First-principles data

orthorhombic ScLi<sub>5</sub>S<sub>4</sub> [Pmmn, no. 59], V<sub>S</sub> by the study of a defect in DD-RSH-CAM (with r²SCAN's lattice and size correction) => donor ionization energy of the anion vacancy relative to the conduction band edge from DD-RSH-CAM 1.63 eV, E<sub>A</sub> − E<sub>VBM</sub> of the defect (DD-RSH-CAM) 5.04 eV, DD-RSH-CAM depth of the defect's deepest level from the nearer band edge 2.73 eV
tetragonal MgSrCl<sub>4</sub> [I4<sub>1</sub>/a, no. 88], V<sub>Cl</sub> by the study of a defect in DD-RSH-CAM (with r²SCAN+rVV10's lattice and size correction) => donor ionization energy of the anion vacancy relative to the conduction band edge from DD-RSH-CAM 2.06 eV, E<sub>A</sub> − E<sub>VBM</sub> of the defect (DD-RSH-CAM) 6.68 eV, DD-RSH-CAM depth of the defect's deepest level from the nearer band edge 2.06 eV
tetragonal ZnBeC<sub>2</sub>N<sub>4</sub> [I-42d, no. 122], V<sub>N</sub> by the study of a defect in DD-RSH-CAM (with r²SCAN's lattice and size correction) => donor ionization energy of the anion vacancy relative to the conduction band edge from DD-RSH-CAM 1.51 eV, E<sub>A</sub> − E<sub>VBM</sub> of the defect (DD-RSH-CAM) 4.68 eV, DD-RSH-CAM depth of the defect's deepest level from the nearer band edge 1.51 eV